DFT results

* the reaction HCHO* → HCO* + H* on Ru(0001) precovered with 5.9 CH3 per nm², 1.02 nm² cell: optB88-vdW//rev-vdW-DF2 (remark: the same calculation in rev-vdW-DF2 missed its lab check on clean surfaces' barriers) activation energy (Ea) relative to the adsorbed reactant state 0.14 eV, ΔETS relative to the clean surface (gas-phase reference for both) 0.05 eV
* bare (110)-oriented RuAl surface, ordered monolayer of the alcohol C8H18O (R-OH → RO* + ½ H2, R = octyl): r²SCAN+rVV10 on rev-vdW-DF2 geometries (remark: this kind of calculation missed its lab check; r2SCAN+rVV10's magnetism here may be an artefact) energetically most favorable coverage on a per-molecule basis (out of 3.19, 3.99 and 5.32) 3.99 molecules/nm²
* nickel germanide (NiGe) (Pnma), MnP prototype, b < a < c setting, [001] tensile loading, other stresses relaxed to zero: DFT (PBEsol) true tensile stress at 1% strain 1.30 GPa, true tensile stress at 2.5% strain 2.97 GPa, true tensile stress at 5% strain 5.15 GPa, true tensile stress at 7.5% strain 7.21 GPa, true tensile stress at 8.8% strain 7.80 GPa, true tensile stress at 9.4% strain 7.95 GPa
* crystalline AlAs (F-43m) containing 6.25 Zn_Al impurities per hundred Al sites (1.4×10²¹ cm⁻³), periodic neutral impurities, r2SCAN lattice of the undoped host, spin-orbit coupling neglected: HSE06 on r²SCAN geometries (remark: not checked against measurements) EV(doped) − EV(undoped) with the host cores aligned 0.174 eV, VBM spectral weight 93 %, percentage contribution of zinc to the valence band maximum (VBM) 3.7 %, doping-induced conduction band edge shift (aligned at the host cores) 0.108 eV, unfolded weight at the conduction band edge Ec 99 %, Zn character of the CBM 2.6 %
* MgZnO₂ (magnesium zinc oxide) (Pmc2₁), Mo_Mg, ordered phase of the alloy: hybrid DFT (HSE06) (remark: a less sure level) luminescence band width at 300 K for capture of an electron by the defect with charge +3 0.78 eV
* amorphous gallium zinc oxide with an atomic Ga:Zn ratio of 1:1, Ga atom (bonded to 4 O; 3.09 Å from the defect) at an O vacancy (charge 0; the missing O was bonded to 1 Ga and 2 Zn; nearest metals Zn at 1.4 Å, Ga at 1.7 Å, Zn at 1.9 Å, Ga at 3.1 Å and Ga at 3.4 Å): DFT (r2SCAN) (remark: not checked against measurements; a learned potential made the glass; with the core hole its sign may differ) initial-state chemical shift of the Ga 1s binding energy from its mean in the defect-free film 0.09 eV, initial-state chemical shift of the Ga 1s XPS binding energy from the same atom's defect-free value -0.35 eV
* V_Ge near the Al₂O₃/Ge(001) interface, 0.6 Å into the Ge from interface 1, the upper (001) face of Ge against Al2O3, at a site bonded to 2 Ge + 2 O: DFT (r2SCAN) (remark: one site in one model; includes a wider rearrangement of the stack; the carrier is trapped on other atoms nearby; its rebonding leaves an atom further out short of a bond; not converged with the cell's size; the same calculation in HSE06 missed its lab check) defect level (-1/-2) above EV of germanium 0.07 eV
* slab model of the monoclinic ZrO₂ (001) surface (P21/c, free-standing, 6 cation layers), 2×1 cell, bare, 1 Be on Zr sites and 1 O vacancy per 54 Å² cell, dopants in the outermost cation layer: LDA on r²SCAN+rVV10 geometries (remark: the same calculation in r2SCAN+rVV10 missed its lab check; the doped film is only metastable with the dopants in the middle) E_seg(Be) vs. slab center, negative means segregation is favored -1.841 eV per Be
* low-cristobalite SiO₂(101) with 4.9 single silanol groups per square nanometre, reaction O-H* + Ni(dmap)2 → O-Ni(dmap)* + Hdmap (first ligand exchange; dmap = 1-dimethylamino-2-propoxo), in-plane supercell area 1.63 nm²: transition-state theory on r²SCAN+rVV10 (remark: this method missed its lab check on barriers; a lower path may exist; a spin crossing wasn't calculated; the products lie above the transition state) base-10 logarithm of the rate constant (s⁻¹) at 100 °C, with the adsorbed state as the initial state 9.4, base-10 logarithm of the rate constant (s⁻¹) at 200 °C, with the adsorbed state as the initial state 10.2, base-10 logarithm of the rate constant (s⁻¹) at 300 °C, with the adsorbed state as the initial state 10.7, base-10 logarithm of the rate constant (s⁻¹) at 400 °C, with the adsorbed state as the initial state 11.0
* iodine-doped 2H-MoSe₂ (P63/mmc) at a doping concentration of 2.0×10²¹ cm⁻³ (6.25% of Se sites), non-SOC calculation, bulk layered phase, ordered array of charge-neutral dopants, undoped lattice constants from r2SCAN+rVV10: LAK on r²SCAN+rVV10 geometries (remark: not checked against measurements; its carriers are neither clearly free nor bound) calculated mean energy of the in-gap dopant band (majority spin, VBM = 0) 0.92 eV, calculated lowest energy of the dopant-induced majority-spin band in the gap, referenced to the top of the valence band 0.50 eV, calculated top of the spin-up (majority) in-gap impurity band, referenced to the valence band top 1.42 eV, in-gap impurity band filling (majority spin) 70 %, I-projected weight of the in-gap impurity band (majority spin) 9 %, proportion of the impurity-induced majority-spin gap states on the iodine atom's nearest neighbours 71 %
* unsupported (101̄0) nanosheet of 6 cation layers taken from the wurtzite polymorph of ZnO (P6_3mc), 2×1 supercell, non-passivated, 1 In_Zn and 1 N_O in each 34 Å² cell, dopants placed in the second cation layer: r²SCAN+rVV10 (remark: not checked against measurements) nearest In–N separation 2.08 Å, avg. bond-vector change (far from dopants) 0.01 Å
* wet-etch step in which aqueous OH⁻ breaks the Si-Ge bond of the SiGe cluster model Si(OH)₃-Ge(SiH₃)₃, 3 extra explicit H2O, [etchant] = 1 M, associative pathway: r²SCAN-D4/SMD//B3LYP-D4 (remark: this method missed its lab check) Gibbs free energy of association of the separated reactants into the reactant complex at 25 °C -26.8 kJ mol⁻¹, free energy of TS1 (Si–O formation with H transfer) relative to the isolated reactants at 25 °C 32.9 kJ mol⁻¹, G(first intermediate, adduct) − G(separated reactants) at 25 °C -5.0 kJ mol⁻¹, Gibbs free energy of the second intermediate (bond cleaved, new group on the central atom) relative to the separated reactants at 25 °C -72.4 kJ mol⁻¹, free energy of the H-transfer transition state TS3 relative to the isolated reactants at 25 °C -57.1 kJ mol⁻¹, Gibbs free energy of the product complex relative to the separated reactants at 25 °C -90.1 kJ mol⁻¹